non-crystalline In-Ga oxide of metal composition In:Ga = 1:2, Ga atom (neighbours O at 1.84, 1.86 and 1.88 Å; nearest metal Ga at 3.01 Å; 2.94 Å from the defect) with the most spin in its sphere at an O vacancy holding one H (charge 0; as H on metal; the missing O was bonded to 1 In and 2 Ga; nearest metals Ga at 1.8 Å, In at 2.2 Å, Ga at 2.3 Å, Ga at 3.3 Å and Ga at 3.7 Å) by r2SCAN meta-GGA (remark: a learned potential made the glass; this form is never the stable one in HSE06) -> Ns↑ − Ns↓ in the atom's PAW sphere 0.130 electrons, l = 1 projected spin population in the atom's PAW augmentation sphere 0.123 electrons, on-site d spin population (PAW sphere) 0.001 electrons